With RPBE//rev-vdW-DF2, we obtain for the decomposition of surface-bound MoOCl4 to surface-bound MoOCl3 and Cl on Mo(110) already carrying 8.0 Cl adatoms per nm² (1.12 nm² cell) (remark: the layer rearranges into a higher form than its reference, and a lower one may exist; only an estimate, as no saddle converged; it binds differently on the clean surface; the clean surface's value is doubtful; the top lies below the separated reactants or products) an E_TS(covered) − E_TS(clean), both relative to the gas phase of 3.80 eV.
Calculations on the reaction Ru(C2H5)Cp(CO)2* → Ru(C2H4)Cp(CO)2* + H* on Ru(0001) precovered with 10.1 O per nm² (1.59 nm² cell) with r2SCAN+rVV10//rev-vdW-DF2 (remark: the same calculation in rev-vdW-DF2 missed its lab check on clean surfaces' barriers; it binds differently on the clean surface) yield an E_TS(covered) − E_TS(clean), both relative to the gas phase of 2.01 eV.